Calculated properties

| compound | system | functional | remark | result |
|---|---|---|---|---|
| first transition state in the aqueous cleavage of the Si-Si bond of Si(SiH3)F2-SiH3 (a cluster model of silicon) by water (helped by ethylenediamine) | 3 further explicit waters, etchant at 1 mol/L, associative path; at this point: Si-O forms and H transfer | B3LYP-D4/C-PCM | - | Si–Si(leaving group) distance 2.355 angstrom; modulus of the imaginary frequency ω_i 603 1/cm; length of the forming Si–O bond 1.895 angstrom; attack angle relative to the bond to the leaving group 94 ° |
| gas-phase reaction Hf(CH3O)(MeCp)2(CH3) + cyclo[NHSiH2NHSiH2] → Hf(NHSiH2NHSiH2OCH3)(MeCp)2(CH3) | second reactant: a molecular model of a silazane ring of two Si; surface modeled: silicon nitride | ωB97X-D3(BJ) | a structure keeps a stray imaginary mode | separation between the Si and N atoms of the second reactant's reacting bond 1.73 angstrom; Mayer bond order (MBO) of the reactive Si–N bond in the second reactant 1.05; Hirshfeld charge of the reacting Si atom in the second reactant 0.42 e |